Calculated properties

Bi8Ga15IrP8 (No. 5) by HSE06 => calculated band-gap energy 0.00 eV
Bi3ErO6 (No. 148) by HSE06 (remark: 4f levels left out) => calculated band-gap energy 3.64 eV
1:2 ordered perovskite Nb2MgBa3O9 by G0W0 with spin-orbit coupling => calculated band-gap energy 4.68 eV
ZnHgGeS4 (No. 82) by r2SCAN => calculated band-gap energy 1.81 eV
SrRbCl3 (No. 148) by HSE06 => calculated band-gap energy 6.57 eV
In15AuSe16S8 (No. 8) by HSE06 => calculated band-gap energy 0.98 eV
Zn2BaO3 (No. 139) by G0W0 with spin-orbit coupling => calculated band-gap energy 3.18 eV
MgBi2O5 (No. 61) by HSE06 => calculated band-gap energy 1.66 eV